Simulation summary

Calculations on the neutral Al vacancy in C15 yttrium dialuminide (Al-rich case, periodic cell with 24 atoms) with WC (remark: doubtful: it includes the strain energy of another functional's geometry) yield a defect formation energy of 2.2 eV.
With DFT (PBEsol), we obtain for HgZnSe₂ (space group #156) an E_form of -0.4 eV atom⁻¹.
With DFT (PBEsol), we obtain for GaSc₂AlO₆ (space group #146) a theoretical Eg of 4.4 eV.
Calculations on Ba₂SrCo₃O₆ (space group #5) with DFT (PBE) (remark: doubtful: it includes the strain energy of another functional's geometry) yield an E_form of -1.7 eV atom⁻¹.
Calculations on the neutral Si vacancy (site 3 of 4) in Si₆Ge₅C (space group #8) (36-atom host supercell) with r2SCAN meta-GGA yield an average outward displacement of the defect's nearest neighbors of -0.293 Å and a largest host-atom relaxation distance of 0.353 Å.
Calculations on the (110) surface of chalcopyrite CuInSe2 (space group I-42d) (6.1 Å film) with DFT (PBEsol) yield an E_vac − E_CBM of 4.5 eV. As measured, CuInSe2 (chalcopyrite, I-42d) has an electron affinity of 4.58 eV (300 K).
Calculations on S incorporated on the Ge sublattice in SiGe (space group #44) (1 of 16 replaced) with HSE03 yield a theoretical widest band gap in the vicinity of the Fermi level of 0.467 eV and a theoretical HOMO-LUMO energy gap ΔEHL of 0.467 eV. When Si0.5Ge0.5 (alloy, amorphous) is measured, the optical gap is 1.43 eV (film, hydrogenated a-Si,Ge:H, about 50 at.% Ge, magnetron sputtered, Tauc plot).
Calculations on neutral antisite Li on the Cr sublattice in Li₃CrO₄ (lithium chromate(V)) (space group #31) (32-atom host supercell) with DFT (PBEsol) yield a theoretical widest band gap in the vicinity of the Fermi level of 0.473 eV and a theoretical HOMO-LUMO energy gap ΔEHL of 0.473 eV.
Calculations on neutral antisite Cu on the Au sublattice in AuCuAl₄ (space group #97) (relative to the pure elements, supercell of 24 atoms) with DFT (PBE) (remark: doubtful: it includes the strain energy of another functional's geometry) yield a defect formation energy of 0.1 eV.
With SevenNet-l3i5 (machine-learned potential), we obtain for the (110) surface of gamma-TiAl (space group P4/mmm) (12.0 Å film) a γ_surf of 1.5 J m-2.
Calculations on a sheet of W2MoS3Se3 (space group Cm) (2 layers) with MACE-MPA-0+D3(BJ) (machine-learned potential) yield a cleaving energy of 0.5 J m-2.
With DFT (PBE), we obtain for the (11-20) surface of CoAuIn₂Al₂ (space group #166) (4.2 Å slab) a γ_surf of 0.9 J m-2.
Calculations on GaAlP₂ (space group #160) with DFT (PBEsol) yield a volume per atom of 20 Å^3/atom.
With HSE06 hybrid DFT, we obtain for vanadium incorporated on the W sublattice in a sheet of WMoS₄ (1 of 6 replaced) a theoretical HOMO-LUMO energy gap ΔEHL of 0.373 eV and a maximum spin magnetic moment on a single atom of 0.521 μB.
Calculations on a 2D sheet of tetradymite-type Sb₂SeTe₂ (space group #166) (1-layer) with PW91 yield a valence band maximum below the vacuum level of 4.9 eV.
Calculations on P substituting for S (next to 3 Pt) in SnPtS2Se2 (space group P3m1) (1 in 8) with DFT-LDA (remark: doubtful) yield a total spin moment ms of the cell of 0.290 μB and a maximum spin magnetic moment on a single atom of 0.064 μB.